compound  symmetry  theory  result
Ag<sub>3</sub>CuSb<sub>3</sub>Se<sub>8</sub>  R-3m  r²SCAN  Sb 5p orbital occupancy per atom 2.5; Se 4p orbital occupancy per atom 4.6; occupied Se 4p band center relative to the Fermi level -3.14 eV
C<sub>13</sub>H<sub>7</sub>ClF<sub>3</sub>NO<sub>2</sub>S  P-1  r²SCAN+rVV10  C 2p orbital occupancy per atom 2.7; carbon 2p band centre (filled states only, valence band top at zero) -4.99 eV; H 1s orbital occupancy per atom 0.7; hydrogen 1s band centre (filled states only, valence band top at zero) -5.77 eV; O 2p orbital occupancy per atom 4.4; oxygen 2p band centre (filled states only, valence band top at zero) -3.64 eV
Li<sub>5</sub>SbS  P4/mmm  r²SCAN  Sb 5s orbital occupancy per atom 1.6; antimony 5s band centre (filled states only, valence band top at zero) -8.92 eV; Sb 5p orbital occupancy per atom 4.9; antimony 5p band centre (filled states only, valence band top at zero) -1.93 eV; S 3p orbital occupancy per atom 5.4; sulfur 3p band centre (filled states only, valence band top at zero) -4.02 eV
NiPt<sub>8</sub>Ga<sub>2</sub>  C2/m  r²SCAN  Ga 4p orbital occupancy per atom 2.2; occupied Ga 4p band center relative to the Fermi level -4.94 eV
La4Pd12As  Im-3m  r²SCAN  La 5d orbital occupancy per atom 2.0; occupied La 5d band center relative to the Fermi level -3.37 eV; La 4f orbital occupancy per atom 0.2; occupied La 4f band center relative to the Fermi level -2.89 eV; Pd 4d orbital occupancy per atom 9.3; occupied Pd 4d band center relative to the Fermi level -3.30 eV
Ba<sub>4</sub>Re<sub>2</sub>O<sub>9</sub>(BO<sub>3</sub>)  Cm  r²SCAN  O 2p orbital occupancy per atom 4.9; oxygen 2p band centre (filled states only, valence band top at zero) -4.52 eV
Sc<sub>3</sub>PtN  Pm-3m  r²SCAN  Sc 3d orbital occupancy per atom 1.7; occupied Sc 3d band center relative to the Fermi level -2.36 eV; Pt 5d orbital occupancy per atom 9.0; occupied Pt 5d band center relative to the Fermi level -3.07 eV; N 2p orbital occupancy per atom 4.3; occupied N 2p band center relative to the Fermi level -4.36 eV
Ba2Pd6As3  P-62m  r²SCAN  Ba 5p orbital occupancy per atom 6.0; occupied Ba 5p band center relative to the Fermi level -13.14 eV; Pd 4d orbital occupancy per atom 9.4; occupied Pd 4d band center relative to the Fermi level -2.78 eV; As 4s orbital occupancy per atom 1.7; occupied As 4s band center relative to the Fermi level -11.26 eV
Ba<sub>2</sub>AuIn<sub>3</sub>  Cm  r²SCAN  In 5p orbital occupancy per atom 2.5; occupied In 5p band center relative to the Fermi level -2.09 eV
NbFe4Ru  F-43m  r²SCAN  Nb 4d orbital occupancy per atom 4.3; occupied Nb 4d band center relative to the Fermi level -2.71 eV; Fe 3d orbital occupancy per atom 6.7; occupied Fe 3d band center relative to the Fermi level -2.79 eV; Ru 4d orbital occupancy per atom 7.3; occupied Ru 4d band center relative to the Fermi level -2.57 eV
MnFeZnGa  I-4m2  r²SCAN  Ga 4s orbital occupancy per atom 1.4; occupied Ga 4s band center relative to the Fermi level -7.36 eV; Ga 4p orbital occupancy per atom 3.0; occupied Ga 4p band center relative to the Fermi level -3.81 eV
Cs2GeTe4  Pnma  r²SCAN+rVV10  Cs 5p orbital occupancy per atom 6.0; cesium 5p band centre (filled states only, valence band top at zero) -8.38 eV; Ge 4s orbital occupancy per atom 1.4; germanium 4s band centre (filled states only, valence band top at zero) -8.82 eV; Ge 4p orbital occupancy per atom 2.5; Te 5s orbital occupancy per atom 1.8
Ba<sub>2</sub>GaSbS<sub>5</sub>  Cmc2<sub>1</sub>  r²SCAN+rVV10  Ba 5p orbital occupancy per atom 6.0; barium 5p band centre (filled states only, valence band top at zero) -12.28 eV; Ga 4s orbital occupancy per atom 1.0; gallium 4s band centre (filled states only, valence band top at zero) -7.61 eV; Ga 4p orbital occupancy per atom 1.7; Sb 5s orbital occupancy per atom 1.9
Cs<sub>3</sub>LiPu<sub>2</sub>Br<sub>9</sub>  P-3m1  r²SCAN+U  Cs 5p orbital occupancy per atom 6.0; occupied Cs 5p band center relative to the Fermi level -10.07 eV; Pu 6d orbital occupancy per atom 1.7; Pu 5f orbital occupancy per atom 5.6; occupied Pu 5f band center relative to the Fermi level -1.41 eV; Br 4p orbital occupancy per atom 5.5
WMnRuAl  F-43m  r²SCAN  Al 3p orbital occupancy per atom 2.4; occupied Al 3p band center relative to the Fermi level -3.84 eV
Y<sub>2</sub>NiGe<sub>2</sub>  C2/m  r²SCAN  Y 4d orbital occupancy per atom 2.1; occupied Y 4d band center relative to the Fermi level -2.30 eV; Ni 3d orbital occupancy per atom 8.9; occupied Ni 3d band center relative to the Fermi level -1.90 eV; Ge 4s orbital occupancy per atom 1.4; occupied Ge 4s band center relative to the Fermi level -8.85 eV
Li<sub>2</sub>PtSi<sub>3</sub>  P6<sub>3</sub>/mmc  r²SCAN  Pt 5d orbital occupancy per atom 8.9; occupied Pt 5d band center relative to the Fermi level -5.11 eV; Si 3p orbital occupancy per atom 3.1; occupied Si 3p band center relative to the Fermi level -4.61 eV
Ra<sub>4</sub>PbTe<sub>5</sub>  I4/mmm  r²SCAN+rVV10  Pb 6s orbital occupancy per atom 2.0; lead 6s band centre (filled states only, valence band top at zero) -7.32 eV; Pb 6p orbital occupancy per atom 1.7; Te 5s orbital occupancy per atom 1.9; tellurium 5s band centre (filled states only, valence band top at zero) -9.32 eV; Te 5p orbital occupancy per atom 5.3
Ba2Mg3Ag2  C2/m  r²SCAN  Ba 5p orbital occupancy per atom 6.0; occupied Ba 5p band center relative to the Fermi level -14.13 eV; Ag 4d orbital occupancy per atom 9.9; occupied Ag 4d band center relative to the Fermi level -5.08 eV
Sr<sub>2</sub>PuRuO<sub>6</sub>  P2<sub>1</sub>/c  r²SCAN+U  Pu 6d orbital occupancy per atom 1.6; plutonium 6d band centre (filled states only, valence band top at zero) -4.55 eV; Pu 5f orbital occupancy per atom 4.9; plutonium 5f band centre (filled states only, valence band top at zero) -2.06 eV; Ru 4d orbital occupancy per atom 5.9; ruthenium 4d band centre (filled states only, valence band top at zero) -3.76 eV
LiCrV(PO<sub>4</sub>)<sub>2</sub>(OH)<sub>2</sub>  P1  r²SCAN+U  P 3p orbital occupancy per atom 1.0; phosphorus 3p band centre (filled states only, valence band top at zero) -6.09 eV; O 2p orbital occupancy per atom 5.0; oxygen 2p band centre (filled states only, valence band top at zero) -3.89 eV
CsLiThO<sub>3</sub>  Cmcm  r²SCAN  Cs 5p orbital occupancy per atom 5.9; cesium 5p band centre (filled states only, valence band top at zero) -7.47 eV; Th 6d orbital occupancy per atom 1.5; thorium 6d band centre (filled states only, valence band top at zero) -2.20 eV; Th 5f orbital occupancy per atom 0.7; thorium 5f band centre (filled states only, valence band top at zero) -1.06 eV
Ba<sub>6</sub>AsP<sub>2</sub>N  P2<sub>1</sub>/c  r²SCAN+rVV10  P 3p orbital occupancy per atom 4.8; phosphorus 3p band centre (filled states only, valence band top at zero) -1.07 eV; N 2p orbital occupancy per atom 4.8; nitrogen 2p band centre (filled states only, valence band top at zero) -0.81 eV
Zr2Pd2Ag2InAl  P-4m2  r²SCAN  In 5s orbital occupancy per atom 1.2; occupied In 5s band center relative to the Fermi level -6.35 eV; In 5p orbital occupancy per atom 2.6; occupied In 5p band center relative to the Fermi level -2.84 eV; Al 3p orbital occupancy per atom 2.6; occupied Al 3p band center relative to the Fermi level -2.90 eV